Computed values

F substituting for one Mo atom 0.7 Å beneath the stepped Mo(321) surface, F moves off-site on relaxation by r2SCAN+rVV10 on rescaled rev-vdW-DF2 geometries (remark: the same calculation in rev-vdW-DF2 missed its lab check on pure metals; metastable, as the impurity lies lower away from the site) => substitution energy (F taken from gaseous HF minus ½ H2, Mo returned to solid Mo) 0.05 eV, segregation energy (from the like site 4.0 Å deep, negative if this site is favored) -3.71 eV
I substituting for one Al atom at a depth of 2.4 Å in Al(111), I moves off-site on relaxation by RPBE on rescaled rev-vdW-DF2 geometries (remark: the same calculation in rev-vdW-DF2 missed its lab check on pure metals; in this small cell a structure with slid planes lies lower) => substitution energy (I taken from gaseous HI minus ½ H2, Al returned to solid Al) 2.55 eV, segregation energy (from the like site 4.7 Å deep, negative if this site is favored) -0.36 eV
Ni in place of one Ir atom 0.8 Å below the Si-terminated IrSi(011) surface, axes b < a < c by r2SCAN+rVV10 on rescaled rev-vdW-DF2 geometries (remark: the same calculation in rev-vdW-DF2 missed its lab check on pure metals) => substitution energy (Ni taken from ferromagnetic solid Ni, Ir returned to solid Ir) 0.10 eV, segregation energy (from the like site 3.5 Å deep, negative if this site is favored) -0.02 eV
Ti substituting for one Rh atom at a depth of 1.8 Å in Rh(100) by RPBE on rescaled rev-vdW-DF2 geometries (remark: the same calculation in rev-vdW-DF2 missed its lab check on pure metals) => substitution energy (Ti taken from solid Ti, Rh returned to solid Rh) -2.62 eV, segregation energy (from the like site 3.7 Å deep, negative if this site is favored) -0.45 eV
Br substituting for one Ru atom at a depth of 4.2 Å in Ru/Si-terminated RuSi(110) (CsCl structure) by BEEF-vdW on rescaled rev-vdW-DF2 geometries (remark: the same calculation in rev-vdW-DF2 missed its lab check on pure metals) => substitution energy (Br taken from gaseous HBr minus ½ H2, Ru returned to solid Ru) 7.05 eV
Si on Ti's site in amorphous TiN, mean over sites by r2SCAN meta-GGA (remark: not checked against measurements; a learned potential made the glass) => substitution energy (against bulk Si and bulk Ti) 2.67 eV
substitutional F on one Sc site 2.6 Å below the Sc-terminated ScSi(010) surface, axes c < a < b, F relaxes off the site by rev-vdW-DF2 (remark: this method missed its lab check on pure metals) => substitution energy (F taken from gaseous HF minus ½ H2, Sc returned to solid Sc) 2.30 eV, segregation energy (from the like site 4.8 Å deep, negative if this site is favored) -0.07 eV
Ti_Mo in MoSi₂(112) (tetragonal, Si-terminated, site depth 3.1 Å) by r2SCAN+rVV10 on rescaled rev-vdW-DF2 geometries (remark: the same calculation in rev-vdW-DF2 missed its lab check on pure metals) => substitution energy (Ti taken from solid Ti, Mo returned to solid Mo) 0.41 eV, segregation energy (from the like site 5.0 Å deep, negative if this site is favored) -0.14 eV